Calculated properties

Task: estimate the r²SCAN result for Ti<sub>8</sub>Ta<sub>18</sub>Mn in Im-3m.
Answer: elastic shear modulus 53 GPa and modulus of elasticity in tension 142 GPa

Task: estimate the r²SCAN result for Ge<sub>2</sub>N in P2<sub>1</sub>.
Answer: heat of formation -0.01 eV per atom